{"formula": "gaseous Ge(SiH3)", "case": "name: (silyl)germanium", "xc": "ωB97M-V without VV10//ωB97X-D3(BJ)", "remark": "not checked against measurements", "mean static electronic polarizability [Å³]": 10.7}
{"formula": "gaseous B(CF3)", "case": "name: (trifluoromethyl)boron", "xc": "ωB97M-V without VV10//ωB97X-D3(BJ)", "remark": "not checked against measurements", "mean static electronic polarizability [Å³]": 5.25}
{"formula": "gaseous Ir(acac)2", "case": "name: bis(acetylacetonato)iridium", "xc": "ωB97M-V without VV10//ωB97X-D3(BJ)", "remark": "not checked against measurements", "mean static electronic polarizability [Å³]": 27.9}
{"formula": "gaseous PH2(CF3)", "case": "name: (trifluoromethyl)phosphine", "xc": "ωB97M-V without VV10//ωB97X-D3(BJ)", "remark": "not checked against measurements", "mean static electronic polarizability [Å³]": 6.44}
{"formula": "gaseous Zr(NMe2)(OH)", "case": "name: (dimethylamido)(hydroxo)zirconium", "xc": "ωB97M-V without VV10//ωB97X-D3(BJ)", "remark": "not checked against measurements; a ground state's spin is unsure; spin-contaminated", "mean static electronic polarizability [Å³]": 18.0}
{"formula": "gaseous Al(tBu)3", "case": "name: tris(tert-butyl)aluminium", "xc": "ωB97M-V without VV10//ωB97X-D3(BJ)", "remark": "not checked against measurements", "mean static electronic polarizability [Å³]": 26.3}
{"formula": "gaseous IrMe(CO)4", "case": "name: tetracarbonyl(methyl)iridium", "xc": "ωB97M-V without VV10//ωB97X-D3(BJ)", "remark": "not checked against measurements", "mean static electronic polarizability [Å³]": 16.6}
{"formula": "gaseous Zn(acac)", "case": "name: (acetylacetonato)zinc", "xc": "ωB97M-V without VV10//ωB97X-D3(BJ)", "remark": "not checked against measurements", "mean static electronic polarizability [Å³]": 15.7}